Calculated properties

| Compound | Case | Theory | Remark | Log10 of the rate constant of the reaction from the adsorbed state in s⁻¹ (250 °C) |
|---|---|---|---|---|
| bare Cu(111) slab | reaction Ru(tmm)(CO)3 → Ru(tmm)(CO)2* + CO* (Ru(tmm)(CO)3 = tricarbonyl(trimethylenemethane)ruthenium) at a full inhibitor layer of benzotriazole (bound by benzotriazole → C6H4N3* + ½ H2; 4.7 per nm²), less one molecule per cell,, surface cell area 1.48 nm², p = 10 Pa | transition-state theory on optB88-vdW//r2SCAN+rVV10 | not checked against measurements; the inhibitors move aside, over an unknown barrier; with estimated vibrations | -10.2 |